Computed values

With r²SCAN+D3(BJ), we obtain for CH3BCl5NSi (space group P21/m) a formation energy from the elements of -0.93 eV atom⁻¹.
Calculations on In7NAs6 (space group R3m) with r²SCAN yield a formation energy from the elements of -0.24 eV atom⁻¹.
Calculations on CaBi2GeO6 (space group R3) with SevenNet-0 (machine-learned potential) yield a formation energy from the elements of -1.75 eV atom⁻¹.
Calculations on Sr2PtPd3Ga4 (space group P-4m2) with PET-OMat-S (machine-learned potential) yield a formation energy from the elements of -0.75 eV atom⁻¹.
Calculations on K2SF2Cl4 (space group I4/mmm) with TPSS yield a formation energy from the elements of -1.33 eV atom⁻¹.
With GGA-PBEsol, we obtain for La2Zr2Se7 (space group Fd-3m) a formation energy from the elements of -1.52 eV atom⁻¹.
Calculations on CaY2Au2AgIn3 (space group Cm) with PET-MAD-S 1.6 (machine-learned potential) yield a formation energy from the elements of -0.74 eV atom⁻¹.
Calculations on SrY2Te4 (space group P2/m) with GGA-PBEsol yield a formation energy from the elements of -1.50 eV atom⁻¹.
With RPA@r²SCAN, we obtain for TaCoNiPt (space group F-43m) a formation energy from the elements of -0.27 eV atom⁻¹.
With GGA-PBEsol, we obtain for PbSiTeO6 (space group P-6c2) a formation energy from the elements of -1.74 eV atom⁻¹.
Calculations on Ge4SiC5 (space group R3m) with optB88-vdW (remark: doubtful: it includes the strain energy of another functional's geometry) yield a formation energy from the elements of 0.82 eV atom⁻¹.
With DFT-LDA, we obtain for MgTi3Pt4 (space group R-3m) (remark: doubtful: it includes the strain energy of another functional's geometry) a formation energy from the elements of -0.83 eV atom⁻¹.